First-principles data

Formula	System	Method	Remark	Result
lanthanum titanium oxide glass (La0.76Ti0.24O1.62)	-	DFT-r2SCAN	a learned potential made the glass	DC dielectric constant 23.268
zinc gallium oxide glass (Ga/(Zn+Ga) = 0.35)	-	r2SCAN+rVV10	a learned potential made the glass	κ_min (Cahill-Pohl, 300 K) 0.96 W/(m·K); Cahill-Pohl minimum thermal conductivity at high temperature 1.1 W/(m·K); longitudinal sound speed cL 5.17 km s⁻¹; shear-wave velocity VS 2.56 km s⁻¹
ZTO glass (Zn:Sn = 75:25)	-	r2SCAN+rVV10	a learned potential made the glass	harmonic vibrational heat capacity per unit mass at 500 K 0.518 J/g·K; harmonic vibrational heat capacity per unit mass at 600 K 0.532 J/g·K
HfSiO4 glass	W atom occupying a Hf site, mean value for the sites sampled	DFT-HSE06	this method missed its lab check; a learned potential made the glass	vertical level position in the gap measured from EV, charge change 0 to +1 2.37 eV; vertical (Franck–Condon) 0 → +1 transition level below the CBM 3.57 eV; vertical level position in the gap measured from EV, charge change -1 to 0 3.28 eV; vertical (Franck–Condon) -1 → 0 transition level below the CBM 2.66 eV
Si-H-N-O glass (24 at.% H, 7 at.% N and 7 at.% O, balance Si, 2.322 g/cc)	-	r2SCAN+rVV10	a learned potential made the glass	harmonic vibrational heat capacity per unit mass at 100 K 0.291 J/g·K; harmonic vibrational heat capacity per unit mass at 150 K 0.460 J/g·K; harmonic vibrational heat capacity per unit mass at 200 K 0.602 J/g·K; harmonic vibrational heat capacity per unit mass at 250 K 0.715 J/g·K; harmonic vibrational heat capacity per unit mass at 300 K 0.802 J/g·K; harmonic vibrational heat capacity per unit mass at 400 K 0.922 J/g·K
Ca20.1O56.1Al18.7Si2.7Mg2.4 glass	-	r2SCAN+rVV10	a learned potential made the glass	κ_min (Cahill-Pohl, 300 K) 1.1 W/(m·K); Cahill-Pohl minimum thermal conductivity at high temperature 1.3 W/(m·K); longitudinal sound speed cL 6.24 km s⁻¹; shear-wave velocity VS 3.25 km s⁻¹
amorphous Sb25Ge19Se56	-	r2SCAN+rVV10	a learned potential made the glass; its conductivities tend to be high	κ_min (Cahill-Pohl, 300 K) 0.28 W/(m·K); Cahill-Pohl minimum thermal conductivity at high temperature 0.28 W/(m·K); longitudinal sound speed cL 2.31 km s⁻¹; shear-wave velocity VS 1.28 km s⁻¹
lanthanum niobium oxide glass (Nb/(La+Nb) = 0.42)	-	r2SCAN+rVV10	a learned potential made the glass	mass density 5.68 g/cm³
silicon yttrium oxide glass (Y/(Si+Y) = 0.37)	-	a learned potential	-	mass density 3.371 g/cm³; atomic number density 71.791 atoms/nm³; mean cationic coordination number 4.933
BaTiO3 glass	-	r2SCAN+rVV10	a learned potential made the glass	harmonic vibrational heat capacity per unit mass at 100 K 0.212 J/g·K; harmonic vibrational heat capacity per unit mass at 150 K 0.291 J/g·K; harmonic vibrational heat capacity per unit mass at 200 K 0.348 J/g·K; harmonic vibrational heat capacity per unit mass at 250 K 0.390 J/g·K; harmonic vibrational heat capacity per unit mass at 300 K 0.421 J/g·K; harmonic vibrational heat capacity per unit mass at 400 K 0.460 J/g·K
HfLuON glass (32.5 at.% Hf, 4.9 at.% Lu, 43.2 at.% O and 19.4 at.% N)	-	r2SCAN+rVV10	a learned potential made the glass	κ_min (Cahill-Pohl, 300 K) 0.88 W/(m·K); Cahill-Pohl minimum thermal conductivity at high temperature 0.98 W/(m·K); longitudinal sound speed cL 4.72 km s⁻¹; shear-wave velocity VS 2.46 km s⁻¹
silicon lanthanum titanium oxide glass (La/(Si+La+Ti) = 0.25, Ti/(Si+La+Ti) = 0.2)	-	r2SCAN+rVV10	a learned potential made the glass	mass density 3.70 g/cm³